Sc2Au8Ga [Immm] by r2SCAN => mean Bader charge (Sc) 1.73 e, mean Bader charge (Au) -0.53 e, mean Bader charge (Ga) 0.80 e